Simulation summary

We ran r2SCAN+rVV10 on the SnS-type GeS monolayer (at -4% biaxial strain, in a form with no polar shift, on the polar form's lattice) (remark: not checked against measurements; the gap closes away from the polar form, so it's sensitive to the k-mesh) and found that its energy relative to the polar form is 671.71 meV per 4-atom cell.

We ran scalar-relativistic ωB97M-V on the vanadium–chromium neutral-atom pair in isolation (lowest electronic state found, head-on collision, by centre-of-mass energy) (remark: not checked against measurements) and found that its distance of closest approach (at 1000 eV) is 0.504 Å and its distance of closest approach (at 3000 eV) is 0.3378 Å.

When polar orthorhombic Hf0.5Zr0.5O2 (space group 29) with cation-site Mg at 3.12% and compensating O vacancies on 1.56% of the O sublattice (stress-free, one quasi-random Zr16Hf15MgO63 cell) is calculated with DFT (PBEsol) (remark: not checked against measurements), the Hill bulk modulus is 207 GPa and the Hill shear modulus is 101 GPa.

When the reaction OCH2CF3(g) + e⁻ → CF3CHO⁻(g) + H(g) (parent molecule: 2,2,2-trifluoroethoxyl radical) is calculated with PBE0-D3(BJ)//ωB97X-D3(BJ) (remark: not checked against measurements), the thermochemical threshold energy at 0 K is 0.56 eV.

When dissociative electron ionisation of an isolated CH2Br molecule into CHBr⁺, atomic hydrogen and 2 outgoing electrons is calculated with B2GP-PLYP-D3(BJ)//ωB97X-D3(BJ) (remark: not checked against measurements), the thermochemical threshold energy at 0 K is 13.24 eV.

We ran r2SCAN+rVV10 on the reaction O-H* + HfCp(NMe2)3 → O-Hf(NMe2)3* + CpH (HfCp(NMe2)3 = (cyclopentadienyl)tris(dimethylamido)hafnium) on amorphous HfO2 with 6.7 OH per nm² (1.19 nm² cell) (remark: not checked against measurements; one patch of a glass that a learned potential made; other bonds change too) and found that its reaction energy (from the separated reactants to the adsorbed products) is -0.88 eV, its reaction energy (from the separated reactants to the separated products) is -0.36 eV and its desorption energy of the gaseous product is 0.52 eV.

When F on O's site in amorphous In-Ga-Zn oxide (In:Ga:Zn = 1:2:1) (at an O site originally bonded to Ga at 1.82 Å, Ga at 1.90 Å, In at 2.20 Å) is calculated with HSE06 hybrid DFT (remark: a learned potential made the glass; not checked against measurements; one site in one model), the reaction energy of filling the O vacancy (negative if favourable) (from ½F2, charge 0 when empty and +1 when filled, Fermi level at the conduction band minimum) is -4.30 eV and the reaction energy of filling the O vacancy (negative if favourable) (from ½F2, charge +2 when empty and +1 when filled, Fermi level at the conduction band minimum) is -4.29 eV.

We ran HSE06 on r2SCAN geometries on Sr_i in a-SiN:H ([H] = 20 at.%) (charge +2, Fermi level at mid-gap, mean over cells' lowest sites) (remark: not checked against measurements; the glass is a bond-switching model; the guest binds to a flaw of the glass in some cells) and found that its solution energy (against a free Sr atom) is -3.32 eV.